{"compound": "amorphous Ga2O3", "system": "Ga atom (neighbours O at 1.86, 1.87 and 1.88 Å; H at 1.62 Å; nearest metal Ga at 3.03 Å; 1.62 Å from the defect) at an O vacancy holding two H (charge +2; as one H on metal and a hydroxyl; the missing O was bonded to 3 Ga; nearest metals Ga at 1.7 Å, Ga at 2.1 Å, Ga at 2.9 Å, Ga at 3.3 Å and Ga at 3.4 Å)", "method": "HSE06 ΔSCF on r2SCAN geometries", "remark": "not checked against measurements; a learned potential made the glass; without the cell's charged background, about 0.2 eV higher per unit of positive charge", "gallium 2p core-level binding energy minus its mean value in the film without defects [eV]": 0.52}
{"compound": "Si32C16O48H32 supercell representing OSG (SiCOH) with one CH2 bridge per three oxygen bridges", "system": "reaction Si-C + H2S → Si-SH + H-C of one molecule with one Si-C bond, at one 1.9 Å bond picked for a low product, with the attacked Si bonded to 1 O and 3 C, and the leaving C to 2 H and 2 Si at angles of 108°, 109° and 117° to the bond, with the molecule beside it, before it reacts", "method": "r2SCAN+rVV10", "remark": "the glass is a bond-switching model", "Bader charge on the attacked Si atom [e]": 2.92, "QTAIM charge of the leaving C atom [e]": -1.45, "Bader charge on the S atom of the molecule [e]": 0.05, "QTAIM charge of the transferred H atom [e]": -0.01}
{"compound": "gaseous Ti(SiMe3)(OMe)3⁻", "system": "doublet, anion of: trimethoxo(trimethylsilyl)titanium", "method": "ωB97X-D3(BJ)", "widest angle at titanium between Ti–O and Ti–Si bonds [degrees]": 106}
{"compound": "a-InGaZnO (In:Ga:Zn = 2:3:1)", "system": "O atom (bonded to 1 Ga and 2 Zn; 3.79 Å from the defect) at an O vacancy holding one H (charge +1; as H on metal; the missing O was bonded to 2 Ga and 1 Zn; nearest metals Ga at 1.7 Å, Ga at 1.7 Å, Zn at 2.6 Å, Ga at 3.5 Å and Zn at 3.5 Å)", "method": "DFT (r2SCAN)", "remark": "such values missed their lab check; a learned potential made the glass; includes a lasting rearrangement of the glass", "¹⁷O quadrupolar coupling constant C_Q [MHz]": -2.95, "EFG tensor asymmetry": 0.65}
{"compound": "reaction Co(acac)3(g) + SiH4(g) → CoSi(s) + 9/2 C2H4(g) + 6 CO(g) + 7/2 H2(g)", "system": "acac: acetylacetonate", "method": "ωB97M(2) with measured sublimation enthalpies and rev-vdW-DF2's formation energy of the solid", "remark": "the same calculation in ωB97M-V missed its lab check", "ΔrH(298 K) [eV]": 7.04}
{"compound": "single Al atom adsorbed on Ag(111) at a biaxial strain of −1.5%", "method": "transition-state theory on PBEsol with r2SCAN+rVV10's prefactor", "remark": "not checked against measurements; only a scale, as the barrier is under 3 kT", "adatom hop rate per path along the easy diffusion direction at 25 °C [s⁻¹]": 1.5e+11, "adatom hop rate per path along the easy diffusion direction at 100 °C [s⁻¹]": 2.7e+11, "adatom hop rate per path along the easy diffusion direction at 250 °C [s⁻¹]": 5.1e+11, "adatom hop rate per path along the easy diffusion direction at 400 °C [s⁻¹]": 7.2e+11}
{"compound": "Ru(0001) with a quarter monolayer of atomic oxygen adsorbed at hcp hollows in a (2×2) arrangement", "system": "Cl atom (bonded to W; one of 2 alike) of intact adsorbed WCl5, coverage 0.99 per nm²", "method": "r2SCAN on r2SCAN+rVV10 geometries", "Bader effective charge of chlorine in the ground state [e]": -0.48, "Bader charge on core-ionised Cl, counting the hole's positive charge [e]": 0.06, "Bader electrons gained by the adsorbate upon core-hole creation (overestimates the charge transfer)": 0.79, "full span of initial-state Cl 2p3/2 XPS shifts within the set of like atoms (highest − lowest) [eV]": 0.22}
{"compound": "shorted FeCAP made of (001)-oriented Pca21 Hf0.5Zr0.5O2 and (111)-oriented, titanium-terminated TiN electrodes", "system": "8 cation planes thick, ordered alloy, rock-salt TiN strained to fit the film, abrupt single-domain model, polarization counted from cubic fluorite, with Al in place of the metal of the electrode's first plane at its top interface, polarized toward the top interface", "method": "r2SCAN+rVV10", "remark": "the same calculation in HSE06 missed its lab check; electrons in the film probably pin an interface's barrier; the film became distorted at an interface", "electron injection barrier at the electrode from which the polarization points away [eV]": 0.98, "electron barrier Φe at the interface with positive bound polarization charge [eV]": 0.27, "Φp (P pointing away from the interface) [eV]": 3.62, "hole Schottky barrier height with polarization pointing toward the interface [eV]": 4.34}
{"compound": "interstitial O near the interface of monoclinic HfO2(001) on amorphous SiO2", "system": "6.3 Å into the monoclinic HfO2 from interface 1, bonded to 3 Hf + 1 O at charge +2, bonded to 3 Hf at charge -2", "method": "hybrid DFT (HSE06)", "remark": "one site in one model; a metastable level; the defect moves or rebonds away from this site; its depth differs with its charge; this method missed its lab check; includes rebonding", "vertical -1→-2 transition level above the VBM of monoclinic HfO2 [eV]": 3.96, "Franck-Condon shift in the final state of the -1 → -2 charge transition [eV]": 2.00, "vertical -2→-1 transition level above the VBM of monoclinic HfO2 [eV]": 0.37, "Franck-Condon shift in the final state of the -2 → -1 charge transition [eV]": 1.59, "ΔQ (-1/-2) [amu^½ Å]": 7.0}
{"compound": "H3PO4-induced splitting of Si(OH)2F-OSiH3 (SiO2 model cluster) at its Si–O bond under aqueous conditions", "system": "1 further explicit water, etchant at 1 mol/L, associative path", "method": "ωB97M-V/SMD//B3LYP-D4", "remark": "this method missed its lab check", "Eel(reactant complex) − Eel(separated reactants) [kJ mol⁻¹]": -51.1, "electronic energy of the first transition state (Si-O bond formation) relative to the separated reactants [kJ mol⁻¹]": -40.1, "ΔE_elec of the first intermediate (adduct) vs. separated reactants [kJ mol⁻¹]": -45.1, "ΔE_elec of the H-transfer transition state TS2 vs. separated reactants [kJ mol⁻¹]": -8.4, "INT2 (adduct) electronic energy relative to infinitely separated reactants [kJ mol⁻¹]": -18.2, "ΔE(TS3, Si–O cleavage) relative to isolated reactants [kJ mol⁻¹]": -15.9}
{"compound": "amorphous In-Ga-Zn oxide (In:Ga:Zn = 1:4:1)", "system": "13 non-hydroxyl O atoms (those within 4 Å of the defect) at interstitial H (charge +1; as a hydroxyl; nearest metals Zn at 2.5 Å, Ga at 2.6 Å, In at 2.6 Å, Ga at 2.8 Å and Ga at 2.8 Å)", "method": "DFT (r2SCAN)", "remark": "not checked against measurements; a learned potential made the glass; includes a lasting rearrangement of the glass; without the cell's charged background, about 0.2 eV higher per unit of positive charge", "initial-state contribution to the mean oxygen 1s binding-energy shift from the same atoms in the absence of the defect [eV]": 0.04}
{"compound": "second transition state in the aqueous cleavage of the Si-O bond of Si(OH)3-OC2H5 (a cluster model of deposited SiO2) by water", "system": "3 further explicit waters, in pure water, associative path; at this point: 2 H transfers", "method": "B3LYP-D4/C-PCM", "internuclear distance of the scissile Si–O bond to the leaving group [Å]": 1.744, "magnitude of the imaginary frequency ν‡ [cm-1]": 687}